DFT results

DFT-HSE06 gives lithium niobite (LiNbO₂) a theoretical Eg^dir of 2.40 eV. DFT-HSE06 gives monoclinic PSe (space group P2₁/c, monoclinic) a theoretical Eg^dir of 2.97 eV and a theoretical band-gap energy (incl. SOC) of 2.89 eV.